DFT results

According to LAK with a full core hole on r2SCAN geometries, an O atom (neighbours Ga at 2.00 Å (which has 5 O), In at 2.09 Å (5 O), In at 2.16 Å (6 O), In at 2.44 Å (7 O)) in amorphous oxide of In and Ga in the atomic ratio 2:1 (pristine structure from quench run 2, 1 eV line broadening, absolute energy scale set by the measured peak of ZnO) (remark: not checked against measurements; a learned potential made the glass) has a peak cross-section of the O K-edge absorption (1st of 3 peaks) of 0.97 Mb, a peak cross-section of the O K-edge absorption (2nd of 3 peaks) of 0.76 Mb and a peak cross-section of the O K-edge absorption (3rd of 3 peaks) of 0.37 Mb.

According to LAK + Landauer transport, the (22-41) twin boundary in WC-type TaN (remark: the same calculation in r2SCAN missed its lab check on pure metals' clean boundaries; sensitive to the cell, as the crystal has few channels) has a specific resistance of 70.6 fΩ m², a mean electron reflection probability of 66.7 % and a Landauer conductance per area of 0.009449 ×10¹⁵ S/m².

At the r2SCAN+rVV10 level, single Ga atom on unsupported 1H-phase WSe₂ monolayer with a W vacancy and three of the Se atoms bonded to it also missing, cut from the upper face (remark: this method missed its lab check) shows a binding energy (at its deepest site, against the free atom, positive if bound) of 3.16 eV, an energy relative to the free atom (at the transition state for passing through) of -2.18 eV, an energy relative to bulk Ga (at its deepest site) of -0.13 eV, an energy relative to bulk Ga (at the transition state for passing through) of 0.86 eV, an energy relative to an adatom on the pristine sheet (at its deepest site) of -2.23 eV and an energy relative to an adatom on the pristine sheet (at the transition state for passing through) of -1.25 eV.

At the RPBE on r2SCAN geometries level, the recoil ejection of SiF from the surface of initially bare β-Si3N4(10-10), then modified (added HF: 0.8 per nm²) (SiF with 3 Si-N bonds to the surface given a translational kick straight out along the normal, its Si starting 1.58 Å under the highest atom, in a 1.32 nm² cell at 0 K) (remark: not checked against measurements) shows a frozen-atom removal energy (to take neutral SiF far away with every atom frozen) of 10.99 eV.

According to PBEsol, niobium trialuminide [I4/mmm, #139] (tI8 D0₂₂, shear loading on (110) toward [1-10], all other stresses relaxed) has a true shear stress (at 1.4% shear strain) of 1.10 GPa, a true shear stress (at 3.5% shear strain) of 2.73 GPa, a true shear stress (at 7% shear strain) of 5.40 GPa, a true shear stress (at 10.5% shear strain) of 7.87 GPa, a true shear stress (at 14% shear strain) of 9.90 GPa and a true shear stress (at 17.5% shear strain) of 11.3 GPa.

At the transition-state theory on HSE06-D3(BJ)//r2SCAN+rVV10 level, the reaction La-O-H* + Sn(NMe2)4 → La-O-Sn(NMe2)3* + HNMe2 (next cycle's ligand exchange; following O-H* + LaCp3 → O-La(C5H5)2* + CpH and then O-La(C5H5)2* + H2O → O-La(C5H5)(OH)* + CpH and then O-La(C5H5)(OH)* + H2O → O-La(OH)2* + CpH; the grafted La is bonded to two O and two OH of the surface) on OH-terminated α-cristobalite SiO₂(101) with 4.9 OH nm⁻² as single silanols (periodic cell with a 1.63 nm² cross section) (remark: r2SCAN+rVV10 missed its lab check on barriers; the products lie above the transition state; the reference surface relaxed to a lower form; the starting fragment isn't quite the equation's) shows a log10 of the rate constant of crossing the barrier in s⁻¹ (from the adsorbed state, 100 °C) of 11.5, a log10 of the rate constant of crossing the barrier in s⁻¹ (from the adsorbed state, 200 °C) of 11.6, a log10 of the rate constant of crossing the barrier in s⁻¹ (from the adsorbed state, 300 °C) of 11.6 and a log10 of the rate constant of crossing the barrier in s⁻¹ (from the adsorbed state, 400 °C) of 11.6.

At the r2SCAN level, fluorine diffusing interstitially in vanadium(III) nitride [P-6m2, #187] (via kick-out of N by F, at the rate-limiting saddle point for 3D diffusion, F coordinated by 3 V and 2 N, host N off-lattice) shows a vibrational energy ħω of F in the fixed host (lower of two modes across the path) of 61 meV and a vibrational energy ħω of F in the fixed host (higher of two modes across the path) of 95 meV.

According to ωB97X-D3(BJ), the transition state of the gas-phase oxidative addition Ru(Me-amd)2(CO) + CH4 → RuH(Me-amd)2(CH3)(CO) (singlet path, step 2 of 2; Me-amd: N,N'-dimethylacetamidinate) has a C-H distance (bond that the reaction breaks) of 2.74 Å, a C-H Mayer bond order (bond that the reaction breaks) of 0.00, a Ru-C distance (bond that the reaction forms) of 2.09 Å, a Ru-C Mayer bond order (bond that the reaction forms) of 1.03, a Ru-H distance (bond that the reaction forms) of 1.64 Å and a Ru-H Mayer bond order (bond that the reaction forms) of 0.50.